DFT results

gas-phase protolysis NbH3Cp2 + HCl → NbH3CpCl + CpH by ωB97X-D3(BJ) => Nb-C distance (reacting bond in the first reactant) 2.37 Å, Nb-C Mayer bond order (reacting bond in the first reactant) 2.02, Hirshfeld charge on the Nb in the first reactant 0.41 e, H-Cl distance (reacting bond in the second reactant) 1.28 Å, H-Cl Mayer bond order (reacting bond in the second reactant) 0.99